Calculated properties

Q: What does r2SCAN give for cobalt silicide (CoSi2) (Fm-3m, cubic) (fluorite-type structure, under a constant hydrostatic tension of 2 GPa, in shear on (001) along [110], other stresses relaxed, stress and strain counted from the hydrostatic state) (remark: the structure may change to another form before the highest stress; past the first instability in r2SCAN)?
A: The interatomic distance of the most elongated Co-Si neighbor pair at 31.5% applied shear strain is 2.557 Å, the interatomic distance of the most elongated Co-Si neighbor pair at 35% applied shear strain is 2.607 Å, the interatomic distance of the most elongated Co-Si neighbor pair at 38.5% applied shear strain is 2.678 Å, the interatomic distance of the most elongated Co-Si neighbor pair at 40.2% applied shear strain is 2.727 Å and the interatomic distance of the most elongated Co-Si neighbor pair at 42% applied shear strain is 3.104 Å.